Computed values

Al (Fm-3m), Os on Al's site at the 1/2⟨110⟩ 60° dislocation, Burgers vector 1/2⟨110⟩, line along ⟨110⟩, glide plane (111), one defect per 8.5 Å of line
functional: GGA-PBEsol
distance from Os to its nearest atom (in the bulk): 2.75 Å
Löwdin charge of Os (in the bulk): 0.17 e